Calculated properties

compound & case & functional & remark & kB T² d ln k/dT for the reaction from the adsorbed state at 250 °C [eV] & log10 of the rate constant from the adsorbed state in s⁻¹ at 250 °C & log10 of the reverse rate constant in s⁻¹ at 250 °C & log10 of the reaction probability at 250 °C \\
\hline
methylated a-SiO2 representing SiOCH, with surface densities of 2.8 nm⁻² for Si-CH3 and 1.4 nm⁻² for OH & reaction O-H* + Si2H6 → O-SiH2(SiH3)* + H2, lateral cell area 1.45 nm², under 10 Pa of gas & transition-state theory on optB88-vdW//r2SCAN+rVV10 & r2SCAN+rVV10 missed its lab check on sticking probabilities; one patch of a glass that a learned potential made; the slab may have a lower form & 1.55 & -3.5 & -11.9 & -14.0 \\